Computed values

WMoSSe3 (space group P3m1) by GLLB-SC -> effective mass of electrons 0.51 m₀
Sn2GeSi (space group P3m1, No. 156), at 4.5 GPa by PBEsol0 -> calculated Eg^dir 1.042 eV
La2RuInO6 (space group Fm-3m, No. 225) by DFT (LDA) -> calculated energy band gap 0.00 eV
GeSi3O8 (space group C2/m), -1.5% biaxial strain in the (100) plane by PBE0@PBE -> calculated Eg^dir 6.649 eV
BeZnSeTe (space group R3m, No. 160) by MACE-MPA-0 (machine-learned potential) -> E_f -0.58 eV atom⁻¹
PbCdSeTe (space group R3m, No. 160), at 2 GPa by DFT-PBE -> V/N 28.2 Å^3/atom
Sr2Pt5Cd5 (space group P-6m2, No. 187) by PET-OMat-S (machine-learned potential) (remark: without LO-TO splitting) -> highest Γ-point phonon frequency 223 cm-1
CuIn2Al3O8 (space group Cm, No. 8), -1.5% biaxial strain in (001), no Poisson relaxation by DFT (LDA) -> mean nearest-neighbour distance 1.857 Å, shortest bond length from O to its first coordination sphere 1.753 Å, longest O bond length in the first coordination shell 2.085 Å
RbCrGeO4 (space group P6_3, No. 173) by PBE+U -> maximum spin magnetic moment on a single atom 2.850 μ_B
rutile-type nickelous fluoride by PBE+U (remark: not the ground state) -> net magnetic moment μ 0.67 μ_B/atom
Si8CGe7 (space group Amm2, No. 38) by DFT-PBE -> DOS within ~0.4 eV of EF 0.061 states/eV per atom
Mo3WS5Se3 (space group P3m1, No. 156), +1.6% biaxial strain parallel to (0001) by GFN1-xTB (tight binding) (remark: doubtful: it relaxed to a cell whose proportions differ from the given one's by over 8%) -> V/N 18.7 Å^3/atom
AlNO4 (space group P3_221, No. 154) by DFT-PBEsol -> K0 77 GPa
Ba4Y2ScGaSe10 (space group Cm, No. 8) by DFT-HSE06 -> calculated Eg^dir 2.009 eV
Hf2ZrS6 (space group P-3m1, No. 164) by PBE+D3(BJ) -> effective mass of electrons 0.60 m₀
tetragonal lead(II) titanate (space group P4mm, No. 99) by GW (G0W0@PBE) -> calculated energy band gap 3.22 eV